Computed values

compound	space group	system	method	remark	result
quartz (silica)	P3221	Li_i-C_O complex, spin-polarized, total moment 2 μB at charge state +1 and 1 μB at charge state 0, not the lowest-energy structure but a metastable one at charge state +1	DD-r2SCAN	the pair isn't bound at some charges	mass-weighted displacement ΔQ between charge states +1 and 0 1.96 amu^½ Å; largest atom displacement on changing charge state, +1/0 0.23 Å
wurtzite zinc oxide	-	V_O-In_Zn complex, spin-polarized, total moment 0 μB at charge state +3 and 1 μB at charge state +2, not the lowest-energy structure but a metastable one at charge state +3	HSE06	one charge is never the lowest (negative U); the pair isn't bound at some charges	mass-weighted displacement ΔQ between charge states +3 and +2 8.04 amu^½ Å; largest atom displacement on changing charge state, +3/+2 0.67 Å
rutile titanium dioxide	P42/mnm	Cu_Ti center, total magnetization (μB): 1 for q = -2, 0 for q = -3	HSE06	depends on the cell's size	mass-weighted displacement ΔQ between charge states -2 and -3 2.50 amu^½ Å; largest atom displacement on changing charge state, -2/-3 0.19 Å
an O vacancy near the interface of SiO2 on GaN(1-100)	-	5.4 Å into the amorphous SiO2 from interface 1, at a site bonded to 2 Si	HSE06	one site in one model; a metastable level; this method missed its lab check; includes rebonding	mass-weighted displacement ΔQ between charge states +2 and +1 8.4 amu^½ Å
hexagonal lanthanum oxide	P-3m1	C_O center, spin-polarized, total moment 1 μB at charge state +5 and 0 μB at charge state +4, not the lowest-energy structure but a metastable one at charge state +5	HSE06	it has rearranged away from the named sites; one charge is never the lowest (negative U); an unsure charge correction	mass-weighted displacement ΔQ between charge states +5 and +4 3.52 amu^½ Å; largest atom displacement on changing charge state, +5/+4 0.21 Å
diamond cubic silicon	Fd-3m	C_i-Ge_Si complex, total magnetization (μB): 1 for q = +1, 0 for q = 0	HSE06	-	mass-weighted displacement ΔQ between charge states +1 and 0 0.91 amu^½ Å; largest atom displacement on changing charge state, +1/0 0.08 Å
C	Fd-3m	interstitial C, net spin 1 μB at charge +1 and 0 μB at charge 0	HISS	the spin is unsure; may be a broken-symmetry spin state	mass-weighted displacement ΔQ between charge states +1 and 0 0.53 amu^½ Å; largest atom displacement on changing charge state, +1/0 0.05 Å
wurtzite gallium nitride	-	Ta_i center, total magnetization (μB): 0 for q = +3, 1 for q = +2	DD-r2SCAN	the same atoms are lower as another defect	mass-weighted displacement ΔQ between charge states +3 and +2 4.30 amu^½ Å; largest atom displacement on changing charge state, +3/+2 0.28 Å
bixbyite indium oxide	Ia-3	V_In-N_O complex, In site with 6 O ligands, mean bond length 2.19 Å, net spin moment 1 μB when the charge is +3 and 0 μB when it is +2	HISS	it has rearranged away from the named sites; one charge is never the lowest (negative U); the same atoms are lower as another defect	mass-weighted displacement ΔQ between charge states +3 and +2 3.12 amu^½ Å; largest atom displacement on changing charge state, +3/+2 0.18 Å
baddeleyite-type hafnium oxide	-	V_O-N_O complex, 3-fold Hf-coordinated O site (mean distance 2.08 Å) and 3-fold Hf-coordinated O site (mean distance 2.08 Å), total magnetic moment 0 μB for q = +3 and 1 μB for q = +2, metastable configuration for q = +3	HSE06	one charge is never the lowest (negative U)	mass-weighted displacement ΔQ between charge states +3 and +2 5.45 amu^½ Å; largest atom displacement on changing charge state, +3/+2 0.69 Å
sapphire (alumina)	-	V_O-Ge_Al complex, total magnetization (μB): 0 for q = -1, 1 for q = -2	DD-r2SCAN	-	mass-weighted displacement ΔQ between charge states -1 and -2 6.97 amu^½ Å; largest atom displacement on changing charge state, -1/-2 0.74 Å
β-silicon nitride	-	C_Si-Al_Si complex, total magnetization (μB): 2 for q = +1, 1 for q = 0	r²SCAN	the same atoms are lower as another defect; one charge would lose its carrier to a band	mass-weighted displacement ΔQ between charge states +1 and 0 1.31 amu^½ Å; largest atom displacement on changing charge state, +1/0 0.24 Å
interstitial C near the interface of SiO2 on 4H-SiC(1-100)	-	1.2 Å into the amorphous SiO2 from interface 2, bonded to 1 C + 3 Si at charge +2, bonded to 4 Si at charge -2	HSE06	one site in one model; includes a wider rearrangement of the stack; its rebonding leaves an atom further out short of a bond; the defect moves or rebonds away from this site; its depth differs with its charge; this method missed its lab check; includes rebonding	mass-weighted displacement ΔQ between charge states +2 and +1 21.1 amu^½ Å
rocksalt magnesium oxide	-	Co_Mg center, spin-polarized, total moment 0 μB at charge state +1 and 1 μB at charge state 0, not the lowest-energy structure but a metastable one at charge state 0	r²SCAN	the spin is unsure; a lower electronic state was found	mass-weighted displacement ΔQ between charge states +1 and 0 1.42 amu^½ Å; largest atom displacement on changing charge state, +1/0 0.16 Å
HfZrO4	Pc	vacancy of O next to interstitial H, on the O site with 1 Hf + 2 Zr neighbours at a mean 2.11 Å, net spin 1 μB at charge -2 and 0 μB at charge -3	HISS	-	mass-weighted displacement ΔQ between charge states -2 and -3 4.04 amu^½ Å; largest atom displacement on changing charge state, -2/-3 0.38 Å
ZB gallium arsenide	-	gallium-site technetium, net spin 1 μB at charge +1 and 0 μB at charge 0	HISS	-	mass-weighted displacement ΔQ between charge states +1 and 0 1.09 amu^½ Å; largest atom displacement on changing charge state, +1/0 0.04 Å
As vacancy near the pseudomorphic In0.5Al0.5As/In0.5Ga0.5As(001) interface	-	0.7 Å into the In0.5Ga0.5As from interface 1, at a site bonded to 1 Al + 1 Ga + 2 In	HSE06	one site in one model; one charge is only metastable; this method missed its lab check; includes rebonding	mass-weighted displacement ΔQ between charge states +1 and -1 12.0 amu^½ Å
zincblende silicon carbide	-	Be_Si center, total magnetization (μB): 1 for q = -1, 0 for q = -2	DD-r2SCAN	-	mass-weighted displacement ΔQ between charge states -1 and -2 1.21 amu^½ Å; largest atom displacement on changing charge state, -1/-2 0.27 Å
monoclinic zirconia	-	Pt_Zr center, total magnetization (μB): 0 for q = 0, 1 for q = -1	DD-r2SCAN	one charge is never the lowest (negative U)	mass-weighted displacement ΔQ between charge states 0 and -1 2.26 amu^½ Å; largest atom displacement on changing charge state, 0/-1 0.30 Å
rhombohedral lanthanum aluminate	-	V_O center, total magnetization (μB): 1 for q = +1, 0 for q = 0	r²SCAN	-	mass-weighted displacement ΔQ between charge states +1 and 0 1.94 amu^½ Å; largest atom displacement on changing charge state, +1/0 0.09 Å
IGZO	P2/m	F_i-F_i complex, no cation disorder, net spin moment 1 μB in charge state -1 and 0 μB in charge state -2, charge state -2 being a metastable configuration	DD-r2SCAN	one charge is never the lowest (negative U)	mass-weighted displacement ΔQ between charge states -1 and -2 3.02 amu^½ Å; largest atom displacement on changing charge state, -1/-2 0.23 Å
cubic BAs	F-43m	Cr on B's site, net spin 3 μB at charge 0 and 4 μB at charge -1	HSE06	-	mass-weighted displacement ΔQ between charge states 0 and -1 2.50 amu^½ Å; largest atom displacement on changing charge state, 0/-1 0.18 Å
zincblende gallium phosphide	-	Ga_i center, spin-polarized, total moment 1 μB at charge state +2 and 0 μB at charge state +1, not the lowest-energy structure but a metastable one at charge state +1	HISS	-	mass-weighted displacement ΔQ between charge states +2 and +1 0.86 amu^½ Å; largest atom displacement on changing charge state, +2/+1 0.04 Å
quartz-type germanium dioxide	-	Al_Ge center, spin-polarized, total moment 2 μB at charge state +1 and 1 μB at charge state 0, not the lowest-energy structure but a metastable one at charge state 0	HISS	-	mass-weighted displacement ΔQ between charge states +1 and 0 2.86 amu^½ Å; largest atom displacement on changing charge state, +1/0 0.20 Å
germanium-I	-	V_Ge-V_Ge complex, total magnetization (μB): 2 for q = -2, 1 for q = -3	HSE06	the spin is unsure; a lower electronic state was found; less sure for a partly filled level	mass-weighted displacement ΔQ between charge states -2 and -3 2.48 amu^½ Å; largest atom displacement on changing charge state, -2/-3 0.09 Å
cubic boron nitride	-	B_N center, total magnetization (μB): 0 for q = +2, 1 for q = +1	r²SCAN	the spin is unsure; one charge would lose its carrier to a band	mass-weighted displacement ΔQ between charge states +2 and +1 0.76 amu^½ Å; largest atom displacement on changing charge state, +2/+1 0.17 Å
2H-aluminum nitride	-	V_N-Si_Al complex, spin-polarized, total moment 1 μB at charge state +3 and 0 μB at charge state +2, not the lowest-energy structure but a metastable one at charge state +3	HSE06	one charge is never the lowest (negative U); the pair isn't bound at some charges	mass-weighted displacement ΔQ between charge states +3 and +2 2.71 amu^½ Å; largest atom displacement on changing charge state, +3/+2 0.39 Å
regular Si atom (as a self-trapping site) near the interface of amorphous HfO2 on amorphous SiO2	-	2.2 Å deep in the a-SiO2 layer measured from interface 1, bonded to 4 O	HSE06	one site in one model; this method missed its lab check; includes rebonding	mass-weighted displacement ΔQ between charge states 0 and -2 14.7 amu^½ Å
2H-tungsten diselenide	P63/mmc	Ti_W center, total magnetization (μB): 0 for q = 0, 1 for q = -1	HSE06	the spin is unsure	mass-weighted displacement ΔQ between charge states 0 and -1 1.01 amu^½ Å; largest atom displacement on changing charge state, 0/-1 0.04 Å
an N vacancy near the interface of Si3N4 on GaN(1-100)	-	4.1 Å into the amorphous Si3N4 from interface 2, at a site bonded to 3 Si	HSE06	one site in one model; one charge is only metastable; this method missed its lab check; includes rebonding	mass-weighted displacement ΔQ between charge states +1 and -1 8.5 amu^½ Å
CuAu-I ordered InGaAs2	P-4m2	Pd on Ga's site, net spin 0 μB at charge +1 and 1 μB at charge 0	HSE06	-	mass-weighted displacement ΔQ between charge states +1 and 0 1.37 amu^½ Å; largest atom displacement on changing charge state, +1/0 0.05 Å
H interstitial close to the Ge(001)/Al2O3 interface	-	interface 2 (lower (001) face of Ge, against Al2O3), 6.8 Å into the Ge, coordinated by 2 Ge in charge state +1 and by 1 Ge in charge state -1	HSE06	one site in one model; this method missed its lab check; includes rebonding	mass-weighted displacement ΔQ between charge states +1 and -1 8.5 amu^½ Å